DFT results

1. FeZnO2 (Pmmm, #47): AM05 density of states N(E) averaged over approximately E_F ± 0.4 eV 0.733 states/eV per atom, maximum atom-resolved spin moment 3.449 μ_B
2. Ta4IrAg3Al4 (Amm2), at 10 GPa: PBEsol calculated energy gap 0.00 eV
3. GdCuAl4Ge2 (R-3m): HSE06 density of states N(E) averaged over approximately E_F ± 0.2 eV 0.142 states/eV per atom, spin polarisation in the vicinity of the Fermi level 6.45 %, maximum atom-resolved spin moment 7.096 μ_B
4. AlGa4In2As7 (R3m, #160): PET-OMAD-S (machine-learned potential) E_f -0.27 eV/atom
5. MnZr2Mg2 (I4/mmm, #139), ε_[110] = -2%, uniaxial: vdW-DF density of states N(E) averaged over approximately E_F ± 0.2 eV 0.774 states/eV per atom
6. Nb3Co (P4/mmm): MACE-MPA-0 (machine-learned potential) E_f 0.01 eV/atom
7. Zn5S4Te (I-4): LDA E_f -0.81 eV/atom
8. AgMo6Se8 (R-3, #148): HSE06 E_f -0.54 eV/atom
9. Ga5MgPt4 (Cm, #8), +2% [001] uniaxial strain, lateral dimensions fixed: HSE06 density of states N(E) averaged over approximately E_F ± 0.2 eV 0.223 states/eV per atom, energy difference ΔE with respect to the unstrained lattice 4.254 meV atom⁻¹, stress along the uniaxial loading direction (positive for tension) 3.935 GPa
10. Co2B (P63/mmc): PBEsol density of states N(E) averaged over approximately E_F ± 0.2 eV 0.898 states/eV per atom, spin polarisation in the vicinity of the Fermi level -43.51 %, Voigt–Reuss–Hill shear modulus 110.2 GPa, modulus of elasticity (Hill average) 289.8 GPa, c11 362.7 GPa, c12 144.0 GPa
11. ZnHg3Cd2S6 (Cm, #8), at p = 4 GPa: HSE06 atomic volume 23.4 Å^3/atom
12. NbRb2Br2I4 (C2/m, #12): vdW-DF3-opt1 calculated energy gap 0.00 eV
13. Bi2ZnNi9 (P4/mmm, #123): HSE06 (remark: doubtful) atomic volume 13.0 Å^3/atom
14. Pt3ReS8 (C2/m, #12): r2SCAN+rVV10 mean distance d_avg of the 6 nearest atoms from the Re site 2.398 Å
15. kyanite (Al2SiO5), -2.4% [100] uniaxial strain, lateral dimensions fixed: PBE0@PBE calculated smallest direct gap 8.851 eV; vs lab value: unstrained Al2SiO5 (kyanite, P-1): band gap 9.4 eV (300 K, normal-incidence specular reflectance)
16. Bi2CdS4 (R-3m, #166): r2SCAN+D4 directional harmonic mean hole mass ⟨1/m_h*⟩⁻¹ 1.440 m₀
17. SrCa7Ni4 (P1), +3% biaxial strain in the (100) plane: r2SCAN length of lattice vector a 7.284 Å, b lattice parameter 7.476 Å, c 8.051 Å, ρ 2.681 g/cc, ⟨d_NN⟩ 2.715 Å, distance from nickel to the closest atom in its first coordination shell 2.296 Å
18. D022 NbAl3 (I4/mmm), +2% biaxial strain in the (110) plane, other dimensions held: HISS density of states N(E) averaged over approximately E_F ± 0.2 eV 0.119 states/eV per atom, energy difference ΔE with respect to the unstrained lattice 14.08 meV atom⁻¹, ⟨σ_∥⟩ (tension positive) 6.881 GPa
19. CTe2 (Pa-3): HSE06+D3 (remark: doubtful: two programs disagree under rev-vdW-DF2) calculated smallest direct gap 2.209 eV, directional harmonic mean hole mass ⟨1/m_h*⟩⁻¹ 0.864 m₀
20. TiHfCa2O6 (P4/mcc, #124): HSE06 calculated energy gap 4.51 eV
21. Sn4MgTe5 (I4/m, #87): r2SCAN (remark: doubtful: the gap is so narrow that the bands may be inverted) CBM effective mass 0.22 m₀
22. Ga2Te5 (Cmc21, #36): r2SCAN+rVV10 directional harmonic mean hole mass ⟨1/m_h*⟩⁻¹ 0.500 m₀
23. C2N4O4Se3 (C2/c): MACE-MPA-0 (machine-learned potential) (remark: doubtful: it includes the strain energy of another functional's geometry) E_f 0.23 eV/atom
24. ZnSiSe (P3m1, #156): HSE06 bulk modulus 58 GPa
25. ordered Ga0.2Al0.8As (I-4m2, #119), ε_[110] = +1%, uniaxial: HSE06 calculated smallest direct gap 2.115 eV, directional harmonic mean hole mass ⟨1/m_h*⟩⁻¹ 0.233 m₀, energy difference ΔE with respect to the unstrained lattice 0.525 meV atom⁻¹, stress along the uniaxial loading direction (positive for tension) 0.846 GPa
26. B2S2O9 (C2, #5): PBEsol+D3(BJ) (remark: doubtful) directional harmonic mean hole mass ⟨1/m_h*⟩⁻¹ 3.240 m₀
27. SrGeF (R-3m, #166): PBEsol atomic volume 20.5 Å^3/atom
28. GaPt2YCa (Imm2, #44): HISS atomic volume 20.9 Å^3/atom
29. AlCsTe2 (Immm, #71), at p = 2 GPa: PBEsol atomic volume 35.0 Å^3/atom
30. TaFeCa2O6 (P4/mmm, #123): TPSS density of states N(E) averaged over approximately E_F ± 0.2 eV 0.278 states/eV per atom, spin polarisation in the vicinity of the Fermi level -48.16 %, maximum atom-resolved spin moment 3.194 μ_B
31. Ga4Cu2S6IBr (P1, #1), at p = 6 GPa: MN15 calculated smallest direct gap 4.296 eV
32. ZnPb5S2Te4 (Cm, #8): PET-OMat-S (machine-learned potential) atomic volume 34.1 Å^3/atom